DFT results

- Cd2SeTe in No. 115, biaxially strained by -2.4% in the (001) plane: DFT-PBEsol (remark: without LO-TO splitting) highest-frequency Γ mode without LO–TO splitting 171 1/cm
- CaMg2Bi2 in No. 164: PBE+D3(BJ) (remark: without LO-TO splitting) highest-frequency Γ mode without LO–TO splitting 242 1/cm